Calculated properties

Q: What does PBEsol+DMFT give for tetragonal V4MoAl in P4/mmm?
A: The long-time d-shell moment in the paramagnet (maximum over sites) is 0.299 Bohr magnetons and the largest instantaneous d-shell magnetic moment is 1.955 Bohr magnetons.

Task: estimate the PBEsol+DMFT result for iron at the titanium position (FeTi) (12-fold site) in tetragonal Ti5Se4 in I4/m (1 in 15).
Answer: long-time d-shell moment in the paramagnet (maximum over sites) 2.155 Bohr magnetons and largest instantaneous d-shell magnetic moment 2.443 Bohr magnetons